DFT results

Ag2LuY in Fm-3m / anisotropic Eliashberg theory in PBEsol / critical temperature within the anisotropic Migdal–Eliashberg formalism: 0.0 K
Cs4F24SbTa3 in R-3 / r2SCAN meta-GGA / high-frequency dielectric constant ε∞: 2.03 / min ω_opt(Γ): 15 cm⁻¹ / highest Γ-point phonon frequency including LO–TO splitting: 686 cm⁻¹
RbCN in Pmmn / r2SCAN meta-GGA / enthalpy of formation: -0.37 eV atom⁻¹; vs experiment: RbCN (Fm-3m): formation enthalpy -117 kJ/mol (298.15 K)
Ag2Cl9Cs3Ge2 in Cm / r2SCAN meta-GGA / ρ: 3.68 g cm⁻³ / cohesive energy: 3.09 eV atom⁻¹
CaInBr3 in Cmcm / r²SCAN+rVV10 with independent particles and HSE06's gap / ε∞ (IPA): 4.12 / V-number: 17.6 / variation of the optical absorption onset with polarisation: 0.49 eV / α at λ = 589 nm: 0.00 per μm
Ba3O6Te in P21/c, temperature: 300 / Boltzmann equation in PET-MAD, on a structure that the potential relaxed and DFT didn't / off-diagonal fraction κOD/κL at 300 K (phonon Boltzmann transport, MLFF): 46 % / proportion of heat-carrying phonon scattering due to 4-phonon interactions at 300 K (Peierls-Boltzmann equation, machine-learning force field): 10 % / phonon mean free path at which the normalized cumulative κL reaches 0.5 (BTE with an MLFF, T = 300 K): 2.2 nm
Cr4N5Nb in P-6m2, element: Cr / r²SCAN+U+V (U and V by linear response) / largest magnetic moment on any atom calculated with r2SCAN+U+V: 2.56 μ_B
LiY3SiSe7 in P63 / DD-r²SCANH with spin-orbit coupling / difference between the lowest direct and fundamental band gaps (E_dir − Eg) in DD-r2SCANH: 0.15 eV
LiSrH2F in P4mm / r2SCAN meta-GGA / magnetic moment: 0.00 μ_B/atom
As2K4OSr2 in I4/mmm / r²SCAN, of the electrons alone, at long wavelengths / double refraction: 0.131 / real part of the refractive index: 2.382
Cl6CsHfK in P-43m / r2SCAN meta-GGA / highest Γ-point phonon frequency without LO–TO splitting: 334 cm⁻¹ / wavenumber of the most intense Raman band in the 120–400 cm⁻¹ region: 164 cm⁻¹ / differential Raman cross-section per unit volume of the most intense peak between 120 and 400 cm⁻¹: 177.8 10⁻⁹ per cm and steradian / total Raman efficiency S_tot in the 120–400 cm⁻¹ window without LO lines: 291.8 10⁻⁹ per cm and steradian / integrated intensity of the strongest Raman peak between 120 and 400 cm⁻¹ relative to the whole spectrum: 55 %
BaNI in C2/m / r²SCAN+rVV10 / largest local moment: 0.06 μ_B / magnetisation μ0M: 0.02 T / magnitude of the spin polarisation P at the Fermi energy: 45 % / energy by which FM order is favored over the best competing order: 14 meV per magnetic atom
AcF6Li2Rb in P4/mmm / r2SCAN meta-GGA / theoretical band gap Eg: 7.37 eV
BaAg2GeS4 in I-42m / HSE06 hybrid DFT / theoretical band gap Eg: 1.67 eV; vs experiment: band gap 2.12 eV (tetragonal)
KNO3 in P63/mmc / r2SCAN meta-GGA / ρ: 2.18 g cm⁻³ / energy relative to the most stable decomposition products: 29 meV/atom / cohesive energy: 3.86 eV atom⁻¹; vs experiment: KNO3 (Pnma): cohesive energy 1804.1 kJ/mol (enthalpy of atomisation at 298 K); KNO3 (α, orthorhombic, G0_2, Pnma): density 2.109 g/cm³
InSiH2Cl in P21/m / the Bethe-Salpeter equation (on r²SCAN's bands) / BSE binding energy of the lowest singlet exciton: 0.408 eV / energy of the first bright exciton relative to the lowest singlet exciton: 13 meV / total oscillator strength per unit volume of the lowest-energy bright exciton: 1.25 per nm³ / oscillator strength f of the lowest-energy bright exciton, maximized over light polarization: 3.8 per nm³ / singlet–triplet energy gap ΔEST: 295.1 meV
CsCu3K2P2 in R-3m / r2SCAN meta-GGA / enthalpy of formation: -0.42 eV atom⁻¹
BaInGeH in P3m1 / HSE06 hybrid DFT / volume per atom: 23.8 A^3/atom
NSr2 in R-3m / r2SCAN meta-GGA / spectral width of the transparent region above the lowest plasmon frequency: 0.24 eV / hyperbolic bandwidth: 0.76 eV / chroma C*: 9 / L*: 54 / red–green coordinate a*: 1 / CIE 1976 colour parameter b*: -9
B3C2F3N2 in Amm2 / HSE06 hybrid DFT / theoretical band gap Eg: 1.77 eV
RbNi2Se3 in R-3m / derived from perturbation theory for the dielectric response (r²SCAN) / greatest of the three principal refractive indices: 4.06 / average Born effective charge of Ni: 0.30 e
Al2KNaSe4 in I422 / r²SCAN+rVV10 / theoretical dE_g/d ln V: -3.28 eV / band gap pressure coefficient: 106.0 meV per GPa / theoretical volume deformation potential of the minimum direct band gap: -3.14 eV
AuCuS in Cmme / r2SCAN meta-GGA / ρ: 7.77 g cm⁻³ / energy relative to the most stable decomposition products: 59 meV/atom / cohesive energy: 3.56 eV atom⁻¹
LaSi2Tc4 in Cmmm / isotropic Eliashberg theory in PBEsol / superconducting transition temperature from isotropic Eliashberg theory: 5.4 K
SnTe4ThTl2 in C2/m / r²SCAN+rVV10 / ε(0): 33.3
CaClF3 in Amm2 / HSE06 hybrid DFT / theoretical band gap Eg: 4.43 eV
CsF3 in R-3m / r²SCANh / enthalpy of formation: -1.52 eV atom⁻¹
Ca2H6Rh in Fm-3m / r²SCAN+rVV10 / volume per atom: 10.2 A^3/atom
BeCaF6K2 in I-42m / the learned potential PET-MAD, at its own relaxed structure and not DFT's / volume after relaxation with a machine learning potential: 15.11 A^3/atom / ML-potential energy of formation for structures optimised with the same potential: -3.513 eV atom⁻¹ / MLIP energy above competing phases (MLIP-relaxed structures): 103 meV/atom
CsAlTiO4 in Imm2 / r2SCAN meta-GGA / volume per atom: 18.4 A^3/atom
KNO in P21/c / r2SCAN meta-GGA / volume per atom: 15.6 A^3/atom
NaCaLaF6 in P3, temperature: 300 / Boltzmann equation in r²SCAN / average lattice thermal conductivity at 300 K (r2SCAN): 2.3 W/(m K)